Simulation summary

formula, symmetry, system, theory, result
Hf3NbS8, P-3m1, "Br_{S} center (site 3 of 4), 1 out of 24", optB88-vdW, average DOS within approximately ±0.4 eV of the Fermi level 0.321 states/eV per atom
Mg2Ni3As, P6_3/mmc, -, PET-OMat-S (machine-learned potential), mean atomic volume 14 Å³ per atom